DFT results

Formula; Space group; System; Functional; Remark; Result
Y2Sc2CdIn11; I4mm; middle pair; r2SCAN+SOC; doubtful: the reference from which the result counts may be unsound; pairwise interaction energy ΔE_int (positive = repulsive) -0.152 eV
Nb2CSe2; -; N_C center in a sheet, 1 of 9 replaced; PET-OMAD-S (machine-learned potential); -; ΔE_sub -1.05 eV
triclinic Sb2SeTe2; P-1, no. 2; I_Se center (6-fold site), 1 of 6 replaced; HSE06+D3(BJ); -; ΔE_sub 0.51 eV
Ag2Cu; P4/nmm; (101) surface, 8.2 Å film; HISS; -; calculated VBM–CBM gap 0.00 eV
tetragonal Li2InAlSe4; I-42m, no. 121; V_In[0] center, 40-atom supercell; r2SCAN meta-GGA; -; "M_tot per cell 1 μB; maximum local spin moment 0.269 μB"
trigonal PtPd2Te6; P-3m1, no. 164; C_i[0] center, 36-atom supercell; vdW-DF3-opt1; -; average DOS within approximately ±0.4 eV of the Fermi level 0.453 states/eV per atom
Co3Pd; P63/mmc; -; GGA-PBEsol; -; bulk modulus B0 224 GPa
Sn5Ge2Si5; P1; Pb substituting for Sn (site 1 of 5), 1 in 10; r2SCAN meta-GGA; -; "cell parameter a 4.221 angstrom; lattice parameter b 7.330 angstrom; cell parameter along the c axis 11.11 angstrom; mean distance between the dopant and its 4 nearest neighbours 2.720 angstrom; atomic volume change ΔΩ/Ω0 0.611 %"
Sc2Co2Zn; -; (100) surface slab, ~10 Å thick, indexed on the ordered crystal's axes, outermost Co replaced by Mn; HSE06 hybrid DFT; -; calculated VBM–CBM gap 0.00 eV
Ga5N2PAs2; R3m; S substituting for As (site 2 of 2), 1 in 8; HSE06 hybrid DFT; -; calculated HOMO-LUMO gap 0.000 eV
triclinic Al2Se2S; P1, no. 1; -; RPA@r2SCAN; -; formation energy -1.19 eV/atom
tetragonal Ta8Ru; I4/mmm, no. 139; -; r2SCAN meta-GGA; -; volume per atom 17.4 A^3/atom